DFT results

We ran HSE06 on Zr-site Y in tetragonal zirconium silicate (ZrSiO4) in No. 141 (charge +1, spin 1, about C1 symmetry, nucleus: Si with 4 O at 1.60 to 1.66 Å, 3.54 Å from the atom with the most spin) and found that its Voronoi atomic spin population ρ is -0.008 electrons, its s-projected spin magnetization within the atom's PAW sphere is -0.003 electrons and its spin-up minus spin-down p occupation in the atom's PAW sphere is -0.007 electrons. We ran r2SCAN on HSE06 geometries on Si-site Mg neighboring Si-site vanadium in 4H-silicon carbide (4H polytype, charge 0, spin 1/2, on the hexagonal site of Si and the quasi-cubic site of Si, about C1 symmetry, nucleus: C with 3 Si at 1.82 to 1.83 Å and 1 Mg at 2.08 Å, 3.43 Å from the atom with the most spin) and found that its Voronoi atomic spin population ρ is 0.159 electrons.